Q: What does DFT-r2SCAN give for ZrSiO$_{4}$ (Cmmm) (at 6 gigapascals)?
A: The hole mass (harmonic mean over directions) is 1.658 m_e.

Q: What does DFT (LDA) give for CO$_{2}$ (P6$_{2}$22) (at 6 gigapascals) (remark: doubtful)?
A: The hole mass (harmonic mean over directions) is 1.554 m_e.

Task: estimate the DFT-PBEsol result for Zr$_{2}$Sc$_{2}$O$_{7}$ (Fd-3m) (remark: doubtful).
Answer: hole mass (harmonic mean over directions) 1.109 m_e

Task: estimate the PBE+D3(BJ) result for TaBiC$_{2}$ (R3m).
Answer: hole mass (harmonic mean over directions) 0.683 m_e

Q: What does PBE+U give for TiSiO$_{4}$ (Cmmm)?
A: The hole mass (harmonic mean over directions) is 1.843 m_e.

Task: estimate the DFT (LDA) result for GeSe$_{2}$ (Ibam).
Answer: hole mass (harmonic mean over directions) 1.442 m_e

Q: What does DFT-PBEsol give for BaSrTi2O6 (R3m) (remark: doubtful)?
A: The hole mass (harmonic mean over directions) is 1.301 m_e.

Task: estimate the DFT-PBE result for HfMoTiO6 (Imm2) (remark: doubtful).
Answer: hole mass (harmonic mean over directions) 1.731 m_e and largest spin moment on one atom 1.158 μB